Calculated properties

[DFT-r2SCAN] tellurium(IV) oxide (P1̄, No. 2): effective longitudinal optical phonon frequency = 59 meV
[DFT-r2SCAN] Hf3C2N (Immm): average volume per atom = 12.2 A^3/atom
[DFT-r2SCAN] GaP (P42/mnm): highest polar LO phonon frequency = 414 cm^-1; vs measured: GaP (F-43m): zone-centre LO phonon 403 cm⁻¹ (300 K, Raman)
[r2SCAN + SOC] VTiAgO₅ (C2/c, No. 15) (remark: The undoped crystal's own electrons and holes change the coefficient by 10 μV/K or more up to 10¹⁸ per cm³ at 900 K, and the second set's often at heavier doping and lower temperature too. Those values hang on the gap, and on giving electrons and holes the same relaxation time. r2SCAN usually makes a gap too narrow. HSE06 gives these bands a gap of 2.74 eV; The holes are so heavy that they may hop rather than move in bands, which the calculation assumes): electrical conductivity per relaxation time σ/τ of the undoped material at 900 K = 0.00083 ×10¹⁸ per Ω m s
[r2SCAN+rVV10] SrP (P6̄2m, No. 189), at 600 K: cubic anharmonicity of the forces at classical thermal amplitudes as a percentage of the harmonic term = 29, percent of heat-carrying phonon scattering due to four-phonon processes = 9, off-diagonal contribution to lattice thermal conductivity in percent = 8
[DFT-HSE06] BaB₂S₃O₁₃ (Pnma, No. 62): electronic part of the relative permittivity (ε_el) = 2.44, index of refraction = 1.56, linear birefringence = 0.027, sub-bandgap reflectance = 0.048, α_el = 18.6 Å³ per formula unit
[HSE06 + SOC] Pt₂HfMgSb₂ (I4̄2d, No. 122), hole-type charge carriers: S (900 K, doping 1e+18 cm⁻³) = 39 μV K⁻¹, S (900 K, doping 1e+19 cm⁻³) = 146 μV K⁻¹, S (900 K, doping 1e+20 cm⁻³) = 172 μV K⁻¹
[DFT-r2SCAN] CdMgS₂ (P3m1, No. 156): electronic part of the relative permittivity (ε_el) = 4.50, phonon contribution to the static permittivity = 2.97, index of refraction = 2.12, linear birefringence = 0.008, sub-bandgap reflectance = 0.129, α_el = 12.4 Å³ per formula unit
[r2SCAN+rVV10] Bi2Sn3Se6 (R-3m): nearest-neighbour Bi–Se distance = 2.86 angstrom, nearest-neighbour Sn–Se distance = 2.97 angstrom
[r2SCAN+U] KCrO2 (R-3m), at 300 K: κ_L,a = 28 W/m-K, κ_lat (b axis) = 28 W/m-K, lattice thermal conductivity κ_l in the c direction = 14 W/m-K
[DFT-r2SCAN] K₃SeO₄F (I4/mcm, No. 140): electronic part of the relative permittivity (ε_el) = 2.33, phonon contribution to the static permittivity = 4.93, index of refraction = 1.53, linear birefringence = 0.011, sub-bandgap reflectance = 0.043, α_el = 11.1 Å³ per formula unit
[HSE06 + SOC] Ba₃Ge₆O₁₂N₂ (P3̄, No. 147), conduction electrons: S (900 K, doping 1e+18 cm⁻³) = -522 μV K⁻¹, S (900 K, doping 1e+19 cm⁻³) = -325 μV K⁻¹, S (900 K, doping 1e+20 cm⁻³) = -146 μV K⁻¹
[r2SCAN + SOC] half-Heusler TiCoSb (F-43m), electrons (remark: The undoped crystal's own electrons and holes change the coefficient by 10 μV/K or more up to 10¹⁹ per cm³ at 900 K, and the second set's often at heavier doping and lower temperature too. Those values hang on the gap, and on giving electrons and holes the same relaxation time. HSE06 gives these bands a gap of 1.40 eV): S (300 K, doping 1e+18 cm⁻³) = -685 μV K⁻¹, S (300 K, doping 1e+19 cm⁻³) = -487 μV K⁻¹, S (300 K, doping 1e+20 cm⁻³) = -291 μV K⁻¹, S (300 K, doping 1e+21 cm⁻³) = -116 μV K⁻¹
[DFT-r2SCAN] sodium yttrium sulfide (R3̄m, No. 166): mean Na on-site force constant = 32 N/m, mean Y on-site force constant = 142 N/m, mean S on-site force constant = 100 N/m
[r2SCAN + SOC] ScPtBi (F-43m) (remark: The undoped crystal's own electrons and holes change the coefficient by 10 μV/K or more up to 10¹⁹ per cm³ at 300 K, up to 10²⁰ at 600 K and up to 10²⁰ at 900 K, and the second set's often at heavier doping and lower temperature too. Those values, of which some even have their sign reversed, hang on the gap, and on giving electrons and holes the same relaxation time. HSE06 gives these bands no gap): Seebeck coefficient at zero doping and T = 300 K = 4 μV K⁻¹, Seebeck coefficient at zero doping and T = 600 K = 1 μV K⁻¹, Seebeck coefficient at zero doping and T = 900 K = -5 μV K⁻¹
[r2SCAN+rVV10] HfP₂S₆ (R3, No. 146), at 600 K: median mean free path of heat carriers = 32 nm, median phonon group velocity (heat-carrying modes) = 2.3 km s⁻¹, κ-weighted median phonon relaxation time = 12 ps